Computed values

| compound | symmetry | case | method | remark | result |
|---|---|---|---|---|---|
| Ti-W-Ni compound Ti₂WNi | Fm3̄m | substitutional Mo impurity at the Ti site, 1 in 16 | hybrid DFT (HSE06) | - | DOS within ~0.4 eV of EF 0.491 states/eV per atom |
| ScPd6Sn2 | P-62m | - | DFT (r2SCAN) | - | DOS within ~0.4 eV of EF 0.289 states/eV per atom |
| Sr₂Pt₃AuSi₄ (strontium platinum gold silicide) | P4̄m2 | neutral Si vacancy (site 2 of 3), 40-atom cell | hybrid DFT (HSE06) | - | DOS within ~0.4 eV of EF 0.377 states/eV per atom |
| Sc₃O (scandium oxide) | P6₃22 | neutral C at an interstitial site, 24-atom cell | DFT (LDA) | - | DOS within ~0.4 eV of EF 1.141 states/eV per atom |
| V-Rh-Pd compound V₆RhPd | Pm3̄ | neutral C at an interstitial site, 32-atom cell | DFT (PBEsol) | - | DOS within ~0.4 eV of EF 1.107 states/eV per atom |
| Pd-In compound Pd₃In | Pm3̄m | - | v2-sregTM | - | DOS within ~0.4 eV of EF 0.724 states/eV per atom |
| InMnTiS₃ (indium manganese titanium sulfide) | Cmcm | neutral antisite S on the Ti sublattice, 36-atom cell | DFT (PBEsol) | not the ground state | DOS within ~0.4 eV of EF 0.572 states/eV per atom; electron spin polarization in an energy window around EF -26.21 %; net spin magnetisation per cell 15.77 Bohr magnetons; largest on-site spin moment 2.647 Bohr magnetons |
| Pt2GeSi | Pmma | Ga substituting for Ge, 25% Ga | optB88-vdW | - | DOS within ~0.4 eV of EF 0.175 states/eV per atom |
| Fe-Pt-Ni compound Fe₇PtNi₆ | P4/mmm | - | DFT (LDA) | - | DOS within ~0.4 eV of EF 1.022 states/eV per atom; electron spin polarization in an energy window around EF -9.56 %; largest on-site spin moment 2.404 Bohr magnetons |
| Hf₂ZrC₃ (hafnium zirconium carbide) | P3̄m1 | substitutional Nb impurity at the Zr site, 12.5% Nb | hybrid DFT (HSE06) | - | DOS within ~0.4 eV of EF 0.111 states/eV per atom |
| ordered Hf₀.₅Zr₀.₅IrSb | P4̄2m | - | DFT (PBEsol) | - | DOS within ~0.4 eV of EF 0.309 states/eV per atom; polycrystalline shear modulus in the Voigt-Reuss-Hill approximation 65.12 GPa; polycrystalline Young's modulus (Hill) 171.1 GPa; elastic constant C11 251.6 GPa; elastic constant C12 107.0 GPa; elastic constant C13 105.9 GPa |
| NbTi₂Se₆ (niobium titanium selenide) | C2/m | - | MS-PBEl | - | DOS within ~0.4 eV of EF 0.424 states/eV per atom |
| Y₂PTe | R3̄m | neutral Te vacancy, 28-atom cell | r2SCAN+SOC | - | DOS within ~0.4 eV of EF 0.387 states/eV per atom |
| Pt-Ni-Al compound Pt₃NiAl₅ | P3m1 | substitutional Ga impurity at the Al site (site 4 of 5), 1 in 20 | DFT (PBEsol) | - | DOS within ~0.4 eV of EF 0.533 states/eV per atom |
| Hf-Au-In compound HfAuIn | Cmcm | substitutional Zn impurity at the Au site, 1 in 10 | DFT (r2SCAN) | - | DOS within ~0.4 eV of EF 0.351 states/eV per atom |
| fluorite-type cobalt disilicide | - | substitutional Cr impurity at the Si site, 1 in 16 | hybrid DFT (HSE06) | - | DOS within ~0.4 eV of EF 0.277 states/eV per atom |
| yuanjiangite (AuSn) | - | substitutional Zn impurity at the Au site, 1 in 16 | DFT (r2SCAN) | - | DOS within ~0.4 eV of EF 0.320 states/eV per atom |
| V-Pd compound V₂Pd | Fd3̄m | neutral antisite vanadium on the Pd sublattice, 24-atom cell | N12 | - | DOS within ~0.4 eV of EF 0.986 states/eV per atom |
| VWRh4 | P2/m | - | DFT (PBEsol) | doubtful: it relaxed to a cell whose proportions differ from the given one's by over 8% | DOS within ~0.4 eV of EF 0.945 states/eV per atom; E_mix (ref. WRh₂ and VRh₂, both I4/mmm) 1.251 meV atom⁻¹ |
| MgRh2PdB | P4/mmm | neutral B-on-Pd antisite, 30-atom cell | r2SCAN+SOC | - | DOS within ~0.4 eV of EF 0.602 states/eV per atom |
| W₂MoReS₈ (tungsten molybdenum rhenium sulfide) | Imm2 | - | DFT (LDA) | - | DOS within ~0.4 eV of EF 0.251 states/eV per atom |
| NbCoP (niobium cobalt phosphide) | P31m | - | DFT (PBEsol) | - | DOS within ~0.4 eV of EF 0.783 states/eV per atom |
| Sr-Cu compound SrCu₃ | C2/m | - | r2SCAN+SOC | - | DOS within ~0.4 eV of EF 0.430 states/eV per atom |
| Nb-Ag-In compound NbAgIn₂ | P4/mmm | substitutional Li impurity at the Ag site, 1 in 8 | HISS | - | DOS within ~0.4 eV of EF 0.211 states/eV per atom |